DFT results

When gaseous ScCl2(SMe2) (name: dichloro(dimethyl sulfide)scandium) is calculated with ωB97M-V//ωB97X-D3(BJ) (remark: not checked against measurements), the adiabatic ionisation potential (AIP) is 6.08 eV.